rev-vdW-DF2 predicts that the solid-to-gas transition of HgI2 (layered, space group P42/nmc, Z = 8 per primitive cell) (remark: this method missed its lab check on differences between like compounds; probably too high, as the crystal has no thermal expansion or disorder) has a ΔS_subl (T = 298 K, P = 1 bar) of 153 J/(mol K).